Calculated properties

Task: estimate the r2SCAN meta-GGA result for AlGa3Te6 (aluminum gallium telluride) [P1].
Answer: formation enthalpy -0.43 eV atom⁻¹

Task: estimate the RPA@r2SCAN result for V2WB6 (vanadium tungsten boride) [R-3m].
Answer: formation enthalpy -0.51 eV atom⁻¹

Q: What does r2SCAN+rVV10+SOC give for MgCd2Hg2Se5 (magnesium cadmium mercury selenide) [I-4m2] (remark: doubtful: it includes the strain energy of another functional's geometry)?
A: The formation enthalpy is -0.67 eV atom⁻¹.

Task: estimate the HSE06 hybrid DFT result for ZnHg4SSeTe3 [Cm].
Answer: formation enthalpy -0.35 eV atom⁻¹